According to HSE06-D3(BJ)//r²SCAN+rVV10, a full inhibitor layer of octylphosphonic acid (bound by OctPO3H2 + NH2* → PC8H18O3* + NH3) on amorphous Si3N4 with 4.3 NH2 and 4.3 NH per nm² (1.16 nm² cell, 4.3 molecules per nm²) (remark: r2SCAN+rVV10 missed its lab check on layers' densities and losses; one patch of a glass that a learned potential made; the slab has a lower form) has a mean reaction energy, ΔE_rxn, per molecule of -1.78 eV and a reaction energy for refilling the vacancy left by the most weakly bound molecule of -1.58 eV. According to rev-vdW-DF2//r²SCAN+rVV10, a full inhibitor layer of butylamine (bound by BuNH2 → C4H10N* + ½ H2) on bare Ru(0001) (1.57 nm² cell, 2.5 molecules per nm²) (remark: r2SCAN+rVV10 missed its lab check on layers' densities and losses) has a mean reaction energy, ΔE_rxn, per molecule of -0.93 eV and a reaction energy for refilling the vacancy left by the most weakly bound molecule of -0.69 eV. At the rev-vdW-DF2//r²SCAN+rVV10 level, a full inhibitor layer of acetylacetone (enol) (bound by Hacac + OH* → C5H7O2* + H2O) on amorphous Al₂O₃ with 7.2×10¹⁴ OH/cm² (surface cell area 1.11 nm², 3.6 molecules nm⁻²) (remark: r2SCAN+rVV10 missed its lab check on layers' densities and losses; one patch of a glass that a learned potential made; the slab has a lower form) shows a mean reaction energy, ΔE_rxn, per molecule of -0.20 eV and a reaction energy for refilling the vacancy left by the most weakly bound molecule of 0.20 eV. At the r²SCAN+rVV10 level, a full inhibitor layer of benzoic acid (bound by PhCOOH → C7H5O2* + ½ H2) on clean molybdenum (110) surface (surface cell area 1.54 nm², 2.0 molecules nm⁻²) (remark: this method missed its lab check on layers' densities and losses) shows a mean reaction energy, ΔE_rxn, per molecule of -4.71 eV and a reaction energy for refilling the vacancy left by the most weakly bound molecule of -5.24 eV.